DFT results

According to GGA-PBE, BaCaZn2Ge2 (P-6m2) has a lowest optical phonon at the zone centre (negative if imaginary) of 61.13 cm⁻¹.